Computed values

Compound & Theory & Remark & Shortest bond from adsorbate W to surface W [Å] & Nearest surface W distance from adsorbate I [Å] & Nearest surface W distance from adsorbate O [Å] & Longest W-I bond length in the adsorbate [Å] & W-O bond length of the adsorbed species [Å] \\
\hline
WOI$_2$/W(110) & rev-vdW-DF2 & some starts fell apart, so it may be short-lived & 2.54 & 2.89 & 2.03 & 3.36 & 1.84 \\